Simulation summary

When Sc₂SiBSe in R3m, rhombohedral is calculated with PBEsol, the rigidity modulus is 87 GPa and the Young's modulus E is 212 GPa.
When thorium orthosilicate in P2₁/c, monoclinic is calculated with r2SCAN, the rigidity modulus is 71 GPa and the Young's modulus E is 187 GPa.
When Al₂₀Si₄P₁₅ in Pmma, orthorhombic is calculated with r2SCAN, the rigidity modulus is 49 GPa and the Young's modulus E is 124 GPa.
When Cs₄MgBi₂ in Pbca, orthorhombic is calculated with r2SCAN, the rigidity modulus is 4 GPa and the Young's modulus E is 10 GPa.
We ran PBEsol on Fe₃Te in P4/nmm, tetragonal and found that its rigidity modulus is 39 GPa and its Young's modulus E is 91 GPa.
We ran r2SCAN on germanium monoarsenide in Fm3̄m, cubic and found that its rigidity modulus is 56 GPa and its Young's modulus E is 138 GPa.
When Lu₃Au₃Bi₂Sb₂ in I2₁3, cubic is calculated with r2SCAN+rVV10, the rigidity modulus is 41 GPa and the Young's modulus E is 107 GPa.
When Sr₄GeSiB₄O₁₄ in P1, triclinic is calculated with r2SCAN, the rigidity modulus is 61 GPa and the Young's modulus E is 153 GPa.
When FeZn₃ in R3̄m, rhombohedral is calculated with r2SCAN, the rigidity modulus is 56 GPa and the Young's modulus E is 144 GPa.
We ran r2SCAN on Ta₄CN in C2/m, monoclinic and found that its rigidity modulus is 139 GPa and its Young's modulus E is 358 GPa.
When PbFCl-type lanthanum fluoride sulfide is calculated with r2SCAN, the rigidity modulus is 47 GPa and the Young's modulus E is 122 GPa.
When Y₃InC₂ in Cmcm, orthorhombic is calculated with r2SCAN, the rigidity modulus is 24 GPa and the Young's modulus E is 64 GPa.
We ran r2SCAN on Mg₃(SO₄)₂(OH)₂ in P4₃2₁2, tetragonal and found that its rigidity modulus is 42 GPa and its Young's modulus E is 108 GPa.
We ran r2SCAN+U on KMoO₂ in R3̄m, rhombohedral and found that its rigidity modulus is 57 GPa and its Young's modulus E is 146 GPa.
When ZnBe₅Te₆ in P3m1, trigonal is calculated with r2SCAN, the rigidity modulus is 38 GPa and the Young's modulus E is 94 GPa.
We ran r2SCAN on HfTaP2 in P63/mmc and found that its rigidity modulus is 77 GPa and its Young's modulus E is 202 GPa.
When Sm₃Ni₆Sb₅ in Pmmn, orthorhombic is calculated with r2SCAN+rVV10, the rigidity modulus is 39 GPa and the Young's modulus E is 105 GPa.
We ran r2SCAN on ZrMo₆S₈ in P1̄, triclinic and found that its rigidity modulus is 44 GPa and its Young's modulus E is 109 GPa.
When Ca₆FeN₅ in Pbcm, orthorhombic is calculated with r2SCAN, the rigidity modulus is 39 GPa and the Young's modulus E is 100 GPa.
Experimentally, Mg2SiO4 (orthorhombic, Pnma) has a Young's modulus of 201 GPa (polycrystal, 293 K, isotropic average from single-crystal data). Experimentally, Mg2SiO4 (wadsleyite (β)) has a shear modulus of 115 GPa (single crystal, 298 K, aggregate average, Brillouin scattering). When dimagnesium silicate in P3̄m1, trigonal is calculated with r2SCAN, the rigidity modulus is 74 GPa and the Young's modulus E is 186 GPa.
When InAl₂BiSb₂ in Imm2, orthorhombic is calculated with r2SCAN+rVV10, the rigidity modulus is 26 GPa and the Young's modulus E is 67 GPa.
We ran r2SCAN+rVV10 on Se₁₁S in C2, monoclinic and found that its rigidity modulus is 11 GPa and its Young's modulus E is 28 GPa.
When Rb2PtC2 in P4122 is calculated with r2SCAN, the rigidity modulus is 18 GPa and the Young's modulus E is 47 GPa.
When scandium monocarbide in R3̄c, rhombohedral is calculated with PBEsol, the rigidity modulus is 79 GPa and the Young's modulus E is 200 GPa.